Computed values

crystal & case & method & remark & shortest bond length Si-O [Å] & longest bond length Si-O [Å] & height above the adsorbate-free surface's top heavy atom [Å] \\
\hline
dried amorphous SiO₂ surface with strained, exposed Si and a free OH density of 1.4 nm⁻² & Si atom (bonded to 4 O) of intact adsorbed Si(OEt)4, coverage 0.69 per nm² & r2SCAN+rVV10 & one small patch, and a learned potential made the glass; the surface is metastable, as it has a lower form; at best metastable, as a reacted form is lower & 1.60 & 1.71 & 1.2 \\